DFT results

When the aqueous half-reaction [RuF(OH)2(H2O)3]⁺ + H⁺ + e⁻ ⇌ [RuF(OH)(H2O)4]⁺ is calculated with r2SCAN-D4/SMD//B3LYP-D4 with 12 explicit outer waters (remark: the method's mean absolute error on like measurements is 0.30 V), the E°_red (vs. SHE) is 0.43 V.
When the aqueous half-reaction [Cu(C2H4NO2)2(H2O)] + e⁻ ⇌ [Cu(C2H4NO2)2]⁻ + H2O (ligand, in any protonation state: glycinate) is calculated with PBE0-D3(BJ)/SMD//B3LYP-D4 with 12 explicit outer waters (remark: the method's mean absolute error on like measurements is 0.19 V), the E°_red (vs. SHE) is -0.18 V.
When the aqueous half-reaction [Pd(OH)3(H2O)3]⁺ + 2 H⁺ + 2 e⁻ ⇌ [Pd(OH)(H2O)3]⁺ + 2 H2O is calculated with DLPNO-CCSD(T)/CBS//B3LYP-D4 plus ωB97M-V/SMD solvation with no outer waters (remark: the same calculation in ωB97M-V/SMD missed its lab check; the method's mean absolute error on like measurements is 0.29 V), the E°_red (vs. SHE) is 1.61 V.
When the aqueous half-reaction [Co(OH)(H2O)5]²⁺ + H⁺ + e⁻ ⇌ [Co(H2O)6]²⁺ is calculated with ωB97M-V/C-PCM//B3LYP-D4 with no outer waters (remark: the same calculation in ωB97M-V/SMD missed its lab check), the E°_red (vs. SHE) is 2.68 V.
We ran PBE0-D3(BJ)/SMD//B3LYP-D4 with 12 explicit outer waters on the aqueous half-reaction [MoO3F(H2O)2]⁻ + H⁺ + e⁻ ⇌ [MoOF(OH)3]⁻ + H2O (remark: the method's mean absolute error on like measurements is 0.19 V) and found that its E°_red (vs. SHE) is 0.10 V.
We ran ωB97M-V/SMD//B3LYP-D4 with no outer waters and a literature proton hydration energy on the aqueous half-reaction [Fe(NO3)(H2O)5]²⁺ + e⁻ ⇌ [Fe(NO3)(H2O)5]⁺ (ligand, in any protonation state: nitrate) (remark: this method missed its lab check; the method's mean absolute error on like measurements is 0.49 V) and found that its E°_red (vs. SHE) is 1.79 V.
We ran ωB97M-V/SMD//B3LYP-D4 with no outer waters and a literature proton hydration energy on the aqueous half-reaction [Ir(NH3)5(H2O)]⁴⁺ + e⁻ ⇌ [Ir(NH3)5(H2O)]³⁺ (remark: this method missed its lab check; the method's mean absolute error on like measurements is 0.49 V) and found that its E°_red (vs. SHE) is 3.11 V.
We ran PBE0-D3(BJ)/SMD//B3LYP-D4 with 12 explicit outer waters on the aqueous half-reaction [Cu(C5H7O2)(H2O)4]⁺ + e⁻ ⇌ [Cu(C5H7O2)(H2O)] + 3 H2O (ligand, in any protonation state: acetylacetonate) (remark: the method's mean absolute error on like measurements is 0.19 V) and found that its E°_red (vs. SHE) is 0.06 V.
We ran r2SCAN-D4/SMD//B3LYP-D4 with 12 explicit outer waters on the aqueous half-reaction [Cu(CH4N2O)(H2O)5]²⁺ + e⁻ ⇌ [Cu(CH4N2O)(H2O)2]⁺ + 3 H2O (ligand, in any protonation state: urea) (remark: the method's mean absolute error on like measurements is 0.30 V) and found that its E°_red (vs. SHE) is 0.12 V.
We ran ωB97M-V/C-PCM//B3LYP-D4 with no outer waters on the aqueous half-reaction [SnF3(OH)2(H2O)]⁻ + 2 H⁺ + 2 e⁻ ⇌ [SnF3]⁻ + 3 H2O (remark: the same calculation in ωB97M-V/SMD missed its lab check) and found that its E°_red (vs. SHE) is 0.34 V.
We ran LC-ωPBE-D3(BJ)/SMD//B3LYP-D4 with no outer waters and a literature proton hydration energy on the aqueous half-reaction [Ir(NH3)6]⁴⁺ + e⁻ ⇌ [Ir(NH3)6]³⁺ (remark: the same calculation in ωB97M-V/SMD missed its lab check; the method's mean absolute error on like measurements is 0.44 V) and found that its E°_red (vs. SHE) is 2.86 V.
We ran ωB97M-V/C-PCM//B3LYP-D4 with no outer waters and a literature proton hydration energy on the aqueous half-reaction [Cu(C2H8N2)(H2O)3]²⁺ + e⁻ ⇌ [Cu(C2H8N2)(H2O)]⁺ + 2 H2O (ligand, in any protonation state: ethylenediamine) (remark: the same calculation in ωB97M-V/SMD missed its lab check) and found that its E°_red (vs. SHE) is 0.52 V.
When the aqueous half-reaction [SbF(OH)5]⁻ + 2 H⁺ + 2 e⁻ ⇌ [SbF(OH)3]⁻ + 2 H2O is calculated with PBE0-D3(BJ)/SMD//B3LYP-D4 with no outer waters (remark: the same calculation in ωB97M-V/SMD missed its lab check; the method's mean absolute error on like measurements is 0.38 V), the E°_red (vs. SHE) is 0.49 V.
We ran ωB97M-V/SMD//B3LYP-D4 with 12 explicit outer waters on the aqueous half-reaction [Co(NH3)5(H2O)]³⁺ + e⁻ ⇌ [Co(NH3)5(H2O)]²⁺ (remark: the method's mean absolute error on like measurements is 0.19 V) and found that its E°_red (vs. SHE) is 0.50 V.
We ran PBE0-D3(BJ)/SMD//B3LYP-D4 with no outer waters on the aqueous half-reaction [MoOF4(HF)] + H⁺ + e⁻ ⇌ [MoF5(H2O)] (remark: the same calculation in ωB97M-V/SMD missed its lab check; the method's mean absolute error on like measurements is 0.38 V) and found that its E°_red (vs. SHE) is 0.38 V.
We ran r2SCAN-D4/SMD//B3LYP-D4 with no outer waters on the aqueous ([Sn(OH)5(H2O)]⁻ + 2 H⁺)/([Sn(OH)3]⁻ + 3 H2O) half-cell (n = 2) (remark: the same calculation in ωB97M-V/SMD missed its lab check; the method's mean absolute error on like measurements is 0.26 V) and found that its E°_red (vs. SHE) is 0.16 V.